Simulation summary

bare monoclinic HfO2(-111), Si atom (bonded to O and 3 C) of intact adsorbed SiMe3(OMe), coverage 0.76 per nm² by r2SCAN+rVV10 -> internuclear distance of the silicon-oxygen bond 1.70 angstrom, d_min(Si–C) 1.85 angstrom, largest bonded Si–C distance 1.86 angstrom, z coordinate relative to the highest non-hydrogen atom of the slab without adsorbate 2.4 angstrom